Simulation summary

Compound	Symmetry	Method	Remark	Bulk/shear modulus ratio	Longitudinal elastic wave velocity (vl) [km s⁻¹]	Sound velocity vT (shear mode) [km s⁻¹]	Average acoustic velocity [km s⁻¹]	Debye temperature θD [K]	Glass limit of κ_lat [W/m-K]
hexagonal Hf6Si2P	No. 189	r²SCAN	metallic, and in good metals electrons carry most of the heat	1.63	4.87	2.83	3.14	354	0.84